Simulation summary

HfZrO4 (Cmmm), Ga on Hf's site; r2SCAN; N_unpaired (q = +2) 1; N_unpaired (q = +1) 0.0; N_unpaired (q = 0) 1; N_unpaired (q = -1) 0.0; N_unpaired (q = -2) 1; N_unpaired (q = -3) 0.0